Compound & Space group & System & Method & Remark & ΔE_sub [eV] \\
\hline
ordered ZnSe0.5Te0.5 & Cm & Br dopant on a Te site (Br_{Te}) (site 2 of 3), 1 in every 9 substituted & r2SCAN+D3(BJ)-ATM & doubtful & 0.9 \\
HfSn3S7Se & R3m & Ga dopant on a Sn site (Ga_{Sn}), 1 in every 12 substituted & PBEsol & - & 0.7 \\
Y2Au3Ga4Al & C222 & Zn dopant on a Ga site (Zn_{Ga}) (site 3 of 3), 1 in every 12 substituted & vdW-DF3-opt2 & doubtful: it includes the strain energy of another functional's geometry & 0.3 \\
Pt2B & P63/mmc & Pd substituting for Pt, 1 in 16 & vdW-DF-cx & doubtful: it includes the strain energy of another functional's geometry & -0.1 \\
Cu2HgIn2S5 & P1 & Zn substituting for In (site 1 of 2), 1 in 8 & LDA & doubtful: it includes the strain energy of another functional's geometry & 0.0 \\
Pd3In7 & Im-3m & Ta dopant on an In site (Ta_{In}) (7-fold site), 1 in every 28 substituted & SOGGA & doubtful: it includes the strain energy of another functional's geometry & 2.3 \\
ZrAgZnSn & Pmmm & Cd dopant on a Sn site (Cd_{Sn}), 1 in every 8 substituted & r²SCAN & - & 0.6 \\
LiCd2AlSe4 & I-4 & Ga dopant on an Al site (Ga_{Al}), 1 in every 5 substituted & r2SCAN+rVV10 & - & 0.8 \\
Ti3AuN & Cmcm & P substituting for N, 1 in 6 & HSE06 & doubtful: it includes the strain energy of another functional's geometry & 2.5 \\
Pt2PdZn4 & I4/mmm & Cd substituting for Zn, 1 in 16 & HSE06 & - & 0.5 \\
A15 Mo3Ir & - & Pd dopant on an Ir site (Pd_{Ir}), 1 in every 8 substituted & LDA & doubtful: it includes the strain energy of another functional's geometry & 0.6 \\
indium monosulfide (InS) & Pnnm & Bi dopant on a S site (Bi_{S}), 1 in every 16 substituted & PET-OMAD-S (machine-learned potential) & doubtful: it relaxed to a cell whose proportions differ from the given one's by over 8% & 2.2 \\